LAK on r2SCAN geometries gives a Ga atom (with a share of the trapped electrons; neighbours O at 1.85, 1.86 and 1.88 Å; nearest metal In at 2.69 Å; 1.16 Å from the defect) at an O vacancy (charge 0; the missing O was bonded to 2 In and 1 Ga; nearest metals Ga at 1.2 Å, In at 1.8 Å, In at 2.6 Å, Ga at 3.3 Å and Zn at 3.6 Å) in low-density amorphous InGaZnO4 (5.53 g/cm³) (remark: such values missed their lab check; a learned potential made the glass) a ⁷¹Ga QCC (C_Q) of 10.4 MHz and an electric field gradient asymmetry parameter of 0.74. r²SCAN predicts that Ta (Im-3m) (in compression along [111], other stresses relaxed) (remark: past the first instability in r2SCAN) has a Ta–Ta distance for the most elongated neighbor pair under 10% compressive strain of 2.937 Å, a Ta–Ta distance for the most elongated neighbor pair under 12% compressive strain of 2.952 Å, a Ta–Ta distance for the most elongated neighbor pair under 14% compressive strain of 2.965 Å, a Ta–Ta distance for the most elongated neighbor pair under 16% compressive strain of 2.977 Å, a Ta–Ta distance for the most elongated neighbor pair under 18% compressive strain of 2.992 Å and a Ta–Ta distance for the most elongated neighbor pair under 20% compressive strain of 3.002 Å. detailed balance with unit sticking on r2SCAN+rVV10//rev-vdW-DF2 gives HCOOH adsorbed on the Ir(211) surface (remark: the same calculation in rev-vdW-DF2 missed its lab check on binding energies) a log10 k_des(200 °C) in s⁻¹ of 2.7, a log10 k_des(300 °C) in s⁻¹ of 5.0 and a log10 k_des(400 °C) in s⁻¹ of 6.7. DD-r2SCAN gives an antimony substitutional on nitrogen (Sb_{N}) in β-silicon nitride (3-coordinate N site, mean N–Si bond length 1.74 Å, spin-only moments 0 μB (charge -2) and 1 μB (charge -3)) (remark: it has rearranged away from the named sites; one charge is never the lowest (negative U)) a ΔQ in the one-dimensional configuration coordinate diagram (-2/-3) of 4.79 amu^½ Å and a maximum displacement of any atom between the q = -2 and q = -3 geometries of 0.37 Å. CCSD(T)//ωB97X-D3(BJ) predicts that the gas-phase dissociative electron attachment e⁻ + LaMeCl2 → LaCl2 + CH3⁻ (remark: not checked against measurements) has a thermochemical threshold at 0 K of 2.71 eV. HSE06 ΔSCF on r2SCAN+rVV10 geometries predicts that an F atom (bonded to C; one of 2 alike) of intact adsorbed CHF3 on OH-terminated amorphous HfO2 (6.7 OH nm⁻²) (adsorbed at an areal density of 0.84/nm²) (remark: not checked against measurements; one small patch, and a learned potential made the glass) has a chemical shift ΔEb of the fluorine 1s binding energy relative to fluorine bonded to carbon in CHF3 vapour of -1.18 eV. HSE06 gives CrB4 (Pnnm) (r2SCAN structure, axes c < a < b) a ballistic-limit conductance per cross-sectional area, current crossing the (001) plane of 0.0493 ×10¹⁵ S/m², a ballistic-limit conductance per cross-sectional area, current crossing the (100) plane of 0.126 ×10¹⁵ S/m², a ballistic-limit conductance per cross-sectional area, current crossing the (010) plane of 0.110 ×10¹⁵ S/m², a ballistic-limit conductance per cross-sectional area, current crossing the (110) plane of 0.127 ×10¹⁵ S/m², a ballistic-limit conductance per cross-sectional area, current crossing the (101) plane of 0.0776 ×10¹⁵ S/m² and a ballistic-limit conductance per cross-sectional area, current crossing the (011) plane of 0.0735 ×10¹⁵ S/m². rev-vdW-DF2 predicts that hydrogen transfer from adsorbed CH3NH2 to the Si-terminated (10-11) surface of hexagonal MoSi2 to form adsorbed CH3NH has a d(N–H) at the transition state for the bond being cleaved of 1.59 Å, a ν‡ (magnitude of the imaginary frequency, fixed slab) of 1093 cm⁻¹, a net charge on the adsorbate at the saddle point (Bader partitioning) of -0.69 e and a zero-point energy contribution to the forward activation barrier of -0.22 eV. optB88-vdW//r2SCAN+rVV10 gives the reaction O-H* + MoCp2H2 → O-MoH(C5H5)2* + H2 (MoCp2H2 = bis(cyclopentadienyl)dihydridomolybdenum) on hydroxylated m-ZrO2(-111), bridging OH coverage 4.5 nm⁻² (1.33 nm² surface unit cell) (remark: r2SCAN+rVV10 missed its lab check on barriers; includes a rearrangement of the surface) an activation energy from the adsorbed state of 1.81 eV. r2SCAN + a wind-force scattering model predicts that the jump of one host Si atom into a neighboring Si vacancy in CaSi2 (R-3m) (2.38 Å jump with fractional vector -0.33, 0.33, 0.03, from the 6c Si site whose nearest neighbor is Si at 2.38 Å to an equivalent one) (remark: this method missed its lab check; may be far off, as the crystal has few carriers) has an electron-wind coefficient K = Z*_wind ρ for current along the jump (negative for a push along the electron flow) of -665 micro-ohm cm and an electron-wind parameter K, effective wind charge number multiplied by resistivity, current in the basal plane perpendicular to c (negative sign: push along the electron flow) of -580 micro-ohm cm. r2SCAN+rVV10 gives the band of the umbrella of CH3 bonded to C (3 modes per cell) at the reacting site after the step Si-H* + Hf(NEtMe)4 → Si-Hf(NEtMe)3* + HNEtMe on H/Si(100)-(2×1) at 1 ML coverage (one H on each dimerized Si) (1.2 nm² supercell) (remark: the product may have lower forms) an intensity-weighted band center in the harmonic approximation of 1383 cm⁻¹. ωB97M-V//ωB97X-D3(BJ) gives an intermediate of the gas-phase ligand exchange Pt(CH3)2(cod) + AlH3 → PtH(CH3)(cod) + AlH2(CH3) (singlet, with both the old and the new bonds; cod: 1,5-cyclooctadiene) (remark: not checked against measurements) a relative enthalpy at 298 K (vs. separated reactants) of -84.3 kJ mol⁻¹. r2SCAN+rVV10 gives the band of the symmetric Si-C stretch of CH3 bonded to Si (mixed with the motion of the slab's own bonds; one mode per cell) at the reacting site after the step O-H* + SiMe3(OEt) → O-SiMe3* + EtOH on a-SiO2 (4.1 OH/nm²) (1.5 nm² supercell) (remark: one small patch, and a learned potential made the glass; the product may have lower forms; less sure, as it couples to atoms that were held) a portion of the band attributable to the stated motion of 48 %. r²SCAN predicts that a hydroxyl's H at an O vacancy holding two H (charge +2) in amorphous In-Ga-Zn oxide (In:Ga:Zn = 1:3:2) (remark: such values missed their lab check, which had only other elements; a learned potential made the glass; some sites include a lasting rearrangement of the glass) has an unsigned quadrupolar coupling C_Q of the ²H nucleus, average of 6 sites of 0.249 MHz, a ²H nuclear quadrupole coupling constant C_Q (absolute value, minimum over 6 sites) of 0.202 MHz, a max. absolute ²H QCC (C_Q, 6 sites) of 0.285 MHz and a spread (1 s.d.) in the absolute value of the nuclear quadrupole coupling constant C_Q of ²H among 6 sites of 0.035 MHz. r2SCAN+rVV10//rev-vdW-DF2 predicts that an adlayer of cod on Pt(111) (1.69 nm² cell, cod: 1,5-cyclooctadiene) (remark: not checked against measurements; at best metastable in rev-vdW-DF2; a forced packing, past saturation) has a mean adsorption energy (per adsorbate, negative for favorable adsorption) at a surface density of 4.7 nm⁻² of -0.02 eV. optB88-vdW//rev-vdW-DF2 gives Al(N(CH3)2)2Br adsorbed on Al/Sc-terminated Al3Sc(111) (remark: the same calculation in rev-vdW-DF2 missed its lab check on binding energies) a ΔG of adsorption at 200 °C and a pressure of 10 Pa, harmonic adsorbate model of -0.68 eV, a ΔG of adsorption at 300 °C and a pressure of 10 Pa, harmonic adsorbate model of -0.37 eV and a ΔG of adsorption at 400 °C and a pressure of 10 Pa, harmonic adsorbate model of -0.05 eV.